| crystal | space group | case | functional | remark | result |
|---|---|---|---|---|---|
| tetragonal HfZrN2O | I4mm | +1% uniaxial strain along [110] | DD-r2SCANH | - | theoretical smallest direct gap 3.612 eV |
| tetragonal ScRhZn2 | I4/mmm | - | PET-OMat-S (machine-learned potential) | without LO-TO splitting | highest zone-center phonon 267 cm⁻¹ |
| tetragonal SrLiZn | P4/nmm | - | MS1 | - | density of states within about 0.2 eV of the Fermi level 0.782 states/eV per atom |
| monoclinic RbLiCd3O4 | Cm | - | SevenNet-l3i5+D3(BJ) (machine-learned potential) | without LO-TO splitting | highest zone-center phonon 497 cm⁻¹ |